DFT results

We ran r2SCAN+rVV10 shifted to the HSE06 gap on MgCaGeCl6 (space group P42nm, #102) and found that its refractive index perpendicular to the c axis at 589 nm is 1.93 and its refractive index nc at 589 nm is 1.96.
When NbGaCaO5 (space group C2/c, #15) is calculated with r2SCAN shifted to the HSE06 gap, the index of refraction for b-polarized light (589 nm) is 2.02, the n(589 nm) nearly ⊥ bc is 2.04 and the refractive index at 589 nm at 9° to the c axis is 2.06.
We ran r2SCAN+U shifted to the HSE06 gap on RuNiLa2O6 (space group R-3, #148) and found that its refractive index perpendicular to the c axis at 589 nm is 3.69 and its refractive index nc at 589 nm is 4.24.
When CsLiHgF4 (space group P21/m) is calculated with r2SCAN shifted to the HSE06 gap, the index of refraction for b-polarized light (589 nm) is 1.58, the refractive index at 589 nm at 36° to the c axis is 1.60 and the index of refraction at 589 nm along a principal axis tilted 44° from a is 1.60.
We ran r2SCAN+U shifted to the HSE06 gap on MgVF4 (space group Cmmm) and found that its refractive index na at 589 nm is 1.46, its index of refraction for b-polarized light (589 nm) is 1.47 and its refractive index nc at 589 nm is 1.50.
We ran r2SCAN shifted to the HSE06 gap on beta-OsP4 and found that its n(589 nm) at 22° from the b axis is 4.05, its index of refraction at 589 nm along a principal axis tilted 26° from a is 4.10 and its refractive index at 589 nm at 6° to the c axis is 4.27.
We ran r2SCAN shifted to the HSE06 gap on ScAmB2O6 (space group R-3, #148) and found that its refractive index perpendicular to the c axis at 589 nm is 1.84 and its refractive index nc at 589 nm is 1.78.
When UPb2KCl8 (space group P2/m, #10) is calculated with r2SCAN+U shifted to the HSE06 gap, the refractive index at 589 nm at 44° to the c axis is 1.88, the index of refraction at 589 nm along a principal axis tilted 44° from a is 1.93 and the index of refraction for b-polarized light (589 nm) is 1.94.